First-principles data

r2SCAN on HSE06 geometries predicts that the Y_Hf-Sr_Hf associate in orthorhombic HfO2 in Pca21, No. 29 (charge 0, spin 1/2, about C1 symmetry, nucleus: Sr with 8 O at 2.33 to 2.86 Å, part of the defect, 2.47 Å from the atom with the most spin) (remark: a lower, rearranged state exists; the electron may be partly the host's own; the isotropic part lacks core polarization) has an isotropic hyperfine interaction constant A_iso for ⁸⁷Sr of 1.14 MHz and an axial part (A∥ − A_iso)/2 of the ⁸⁷Sr hyperfine interaction of -0.60 MHz.